At the MACE-MPA-0 (machine-learned potential) level, cubic NaCdP [F-43m, no. 216] shows a longitudinal sound speed in the polycrystalline material of 4.547 km/s, a transverse wave speed cT in a polycrystalline solid of 2.542 km/s and a Debye temperature (elastic) of 300.9 K. According to PBEsol, monoclinic Ga2PN [Cm, no. 8] has a longitudinal sound speed in the polycrystalline material of 6.330 km/s, a transverse wave speed cT in a polycrystalline solid of 3.570 km/s and a Debye temperature (elastic) of 475.5 K. According to PBEsol, monoclinic Zr6Al2GaC3 [C2/m, no. 12] has a longitudinal sound speed in the polycrystalline material of 6.282 km/s, a transverse wave speed cT in a polycrystalline solid of 3.606 km/s and a Debye temperature (elastic) of 465.9 K. At the PBEsol level, orthorhombic ordered Ta3.5Nb0.5Pt [Amm2, no. 38] shows a longitudinal sound speed in the polycrystalline material of 4.167 km/s, a transverse wave speed cT in a polycrystalline solid of 1.814 km/s and a Debye temperature (elastic) of 236.9 K. According to MACE-MPA-0 (machine-learned potential), Zr6CuAg [Pm-3] has a longitudinal sound speed in the polycrystalline material of 4.751 km/s, a transverse wave speed cT in a polycrystalline solid of 2.273 km/s and a Debye temperature (elastic) of 278.5 K. At the PBEsol level, monoclinic Mg6Ti2NbPb3 [C2/m, no. 12] shows a longitudinal sound speed in the polycrystalline material of 4.459 km/s, a transverse wave speed cT in a polycrystalline solid of 2.615 km/s and a Debye temperature (elastic) of 317.1 K. At the PBEsol level, W4SiGe7 [Imm2] shows a longitudinal sound speed in the polycrystalline material of 5.780 km/s, a transverse wave speed cT in a polycrystalline solid of 3.571 km/s and a Debye temperature (elastic) of 478.5 K. According to MACE-MPA-0 (machine-learned potential), cubic Mo6CoCu [Pm-3, no. 200] has a longitudinal sound speed in the polycrystalline material of 6.288 km/s, a transverse wave speed cT in a polycrystalline solid of 3.059 km/s and a Debye temperature (elastic) of 415.7 K. At the PBEsol level, TiNb3B4 [Cm] shows a longitudinal sound speed in the polycrystalline material of 8.783 km/s, a transverse wave speed cT in a polycrystalline solid of 5.435 km/s and a Debye temperature (elastic) of 802.1 K. According to SevenNet-l3i5 (machine-learned potential), NbMo2 [Fd-3m] has a longitudinal sound speed in the polycrystalline material of 5.854 km/s, a transverse wave speed cT in a polycrystalline solid of 2.315 km/s and a Debye temperature (elastic) of 301.7 K. At the PET-OMAD-S (machine-learned potential) level, Ba2GaSbO6 [Fm-3m] shows a longitudinal sound speed in the polycrystalline material of 6.062 km/s, a transverse wave speed cT in a polycrystalline solid of 3.504 km/s and a Debye temperature (elastic) of 491.6 K. According to PET-OMAD-S (machine-learned potential), cubic Hf3ZrC [Pm-3m, no. 221] has a longitudinal sound speed in the polycrystalline material of 4.406 km/s, a transverse wave speed cT in a polycrystalline solid of 2.420 km/s and a Debye temperature (elastic) of 303.6 K. At the PET-OMat-S (machine-learned potential) level, cubic TiMnRhSi [F-43m, no. 216] shows a longitudinal sound speed in the polycrystalline material of 6.913 km/s, a transverse wave speed cT in a polycrystalline solid of 3.949 km/s and a Debye temperature (elastic) of 558.3 K. According to PET-OMat-S (machine-learned potential), cubic TaMn4Pt [F-43m, no. 216] has a longitudinal sound speed in the polycrystalline material of 5.196 km/s, a transverse wave speed cT in a polycrystalline solid of 2.769 km/s and a Debye temperature (elastic) of 394.1 K. According to PBEsol, monoclinic TiHfTaGe6 [P2, no. 3] has a longitudinal sound speed in the polycrystalline material of 5.419 km/s, a transverse wave speed cT in a polycrystalline solid of 3.324 km/s and a Debye temperature (elastic) of 432.3 K. At the PET-OMat-S (machine-learned potential) level, cubic MgRhSb [F-43m, no. 216] shows a longitudinal sound speed in the polycrystalline material of 4.463 km/s, a transverse wave speed cT in a polycrystalline solid of 2.199 km/s and a Debye temperature (elastic) of 269.2 K.